Computed values

| Formula | Symmetry | Case | Functional | Remark | Result |
|---|---|---|---|---|---|
| 2H-aluminum nitride | - | Pt on the Al site (Pt_Al), charge -3, atom: N with 3 Al at 1.78 to 1.82 Å and 1 Pt at 2.10 Å, 2.1 Å from the defect | HSE06 ΔSCF on r²SCAN geometries | such values missed their lab check | N 1s binding energy shift with respect to the pristine bulk -2.41 eV |
| OH-terminated amorphous HfO2 (6.7 OH nm⁻²) | - | N atom (bonded to 2 C and Sn, and to Hf of the surface) of intact adsorbed Sn(NMe2)4, adsorbed at an areal density of 0.84/nm² | r²SCAN ΔSCF on r²SCAN+rVV10 geometries | not checked against measurements; one small patch, and a learned potential made the glass; at best metastable, as a reacted form is lower; a bond of the surface opens | N 1s binding energy shift with respect to N bound to 2 C and one Sn in gas-phase TDMASn -0.14 eV; N 1s core-level shift in the initial-state approximation, referenced to N bonded to 2 C and Sn in gaseous tetrakis(dimethylamino)tin 0.92 eV; final-state (screening) part of the N 1s shift (relative to N bonded to 2 C and Sn in gaseous Sn(NMe2)4) -1.06 eV |
| hydroxylated α-Al2O3(0001), with 15.3 bridging OH per nm² | - | N atom (bonded to 2 C and Zr; accepting an H bond from O; one of 3 alike) of intact adsorbed Zr(NMe2)4, coverage 0.73 per nm² | r²SCAN ΔSCF on r²SCAN+rVV10 geometries | not checked against measurements | ΔBE(N 1s) relative to N bound to 2 C and Zr in Zr(NMe2)4(g) -0.91 eV; initial-state term of the N 1s BE shift against N bonded to 2 C and Zr in tetrakis(dimethylamido)zirconium(IV) vapour -0.17 eV; final-state (screening) part of the N 1s shift (relative to N bonded to 2 C and Zr in gaseous Zr(NMe2)4) -0.74 eV |
| SiO2/Si3N4 interface model 2 | - | N atom (bonded to 3 Si at 1.69 to 1.97 Å; 2.0 Å from the defect's centre; 0.6 Å into the amorphous Si3N4 from the interface) at a Si dangling bond (backed by three N) (charge -1; 2.5 Å into the amorphous Si3N4 from the interface) in a stack | PBEsol ΔSCF on HSE06 geometries | atoms' shifts narrowly missed their lab check; one small model of the interface | XPS binding-energy shift of N 1s from the same atom's defect-free value -1.53 eV; initial-state contribution to the N 1s core-level shift relative to the same atom without the defect -1.26 eV; N 1s chemical shift due to final-state effects, relative to the same atom in the defect-free system -0.27 eV |
| C (carbon) | Fd-3m, cubic | substitutional N adjacent to substitutional Si (N_C–Si_C), charge +1, atom: N with 3 C at 1.54 Å and 1 Si at 1.72 Å, part of the defect | PBEsol ΔSCF on r²SCAN geometries | such values missed their lab check | ΔEB(N 1s) relative to N_C (q = +1) -0.79 eV |
| α-cristobalite SiO2(101) surface with 4.9 single silanol groups per nm² | - | N atom (in C8H19HfN2; bonded to 2 C and Hf; accepting an H bond from O) of the adsorbed product of the step O-Hf(NEt2)3* → O-Hf(NEt2)(NEtCHMe)* + HNEt2 (earlier: Hf(NEt2)4 binds at O-H and loses NEt2 as HNEt2), adsorbed at an areal density of 0.61/nm² | HSE06 ΔSCF on r²SCAN+rVV10 geometries | not checked against measurements; the product may have lower forms | core-level N 1s binding-energy shift (relative to N bonded to 2 C and Hf in gaseous Hf(NEt2)4) 0.49 eV |
| adsorbate-free Rh(111) | - | N atom (bonded to 2 H and N, and to Rh of the surface; one of 2 alike) of intact adsorbed N2H4, adsorbed at an areal density of 1.01/nm² | RPBE ΔSCF on r²SCAN+rVV10 geometries | not checked against measurements | N 1s CLS (reference: N bonded to 2 H and N in N2H4 gas, adsorbate-free surface WF added) 0.12 eV |
| bare β-Si3N4(0001) | - | N atom (bonded to 2 C and Hf) of intact adsorbed Hf(NMe2)4, coverage 0.67 per nm² | r²SCAN ΔSCF on r²SCAN+rVV10 geometries | not checked against measurements; the surface is metastable, as it has a lower form; partly dissociated, with a bond stretched by over 18% | N 1s XPS peak shift in binding energy, with N bonded to 2 C and one Hf in vapor-phase Hf(NMe2)4 set to zero 0.44 eV; initial-state component of the N 1s XPS chemical shift with respect to N bonded to 2 C and Hf in gaseous tetrakis(dimethylamido)hafnium 1.51 eV; core-hole screening contribution to the N 1s core-level shift with respect to N bound to 2 C and Hf in gas-phase TDMAH -1.07 eV |
| adsorbate-free Mo(110) | - | N atom (in C4H12NSi; bonded to 2 C and Si, and to Mo of the surface) of reacted SiMe3(NMe2) (split into C4H12NSi (on Mo) and CH3 (on Mo)), adsorbed at an areal density of 0.89/nm² | PBEsol ΔSCF on r²SCAN+rVV10 geometries | not checked against measurements; other products may be lower | N 1s core-electron binding energy shift (ΔCEBE) from N with 2 C and one Si as bonded neighbours in an isolated DMATMS molecule, adsorbate-free work function added 0.13 eV |
| HfZrO4 (HZO) | Pc, monoclinic | N interstitial defect (N_i), polar orthorhombic phase, Hf and Zr in alternate (001) planes, charge -3, on the O site with 2 Zr at 2.04 to 2.16 Å and 1 Hf at 2.13 Å, atom: N with 2 Hf at 2.07 to 2.14 Å, 2 Zr at 2.10 to 2.24 Å and 4 O at 2.32 to 2.53 Å, part of the defect | PBEsol ΔSCF on r²SCAN geometries | such values missed their lab check; metastable, as the same atoms form a lower defect | ΔEB(N 1s) relative to N_O (q = -1) -0.56 eV |
| Si3N4/Al0.25Ga0.75N (polar faces) | - | N atom (bonded to 3 Ga at 1.86 to 1.88 Å; 4.0 Å from the defect's centre; 0.8 Å into the Al0.25Ga0.75N from the interface at the N face (000-1) of Al0.25Ga0.75N) at a Si dangling bond (backed by three N) (charge -1; 1.0 Å into the amorphous Si3N4 from the interface at the N face (000-1) of Al0.25Ga0.75N) in a stack | HSE06 ΔSCF | atoms' shifts narrowly missed their lab check; one small model of the interface | N 1s core-level shift (CLS) from the mean binding energy inside the Al0.25Ga0.75N in the absence of the defect -1.16 eV |
| wurtzite gallium(III) nitride | - | Sb on the Ga site (Sb_Ga), charge 0, atom: N with 3 Ga at 1.94 to 1.97 Å and 1 Sb at 2.09 Å, 2.1 Å from the defect | r²SCAN ΔSCF | such values missed their lab check | N 1s binding energy shift with respect to the pristine bulk 0.08 eV; initial-state contribution to the N 1s core-level shift relative to the perfect crystal 0.35 eV; final-state contribution to the N 1s core-level shift relative to the perfect crystal -0.27 eV |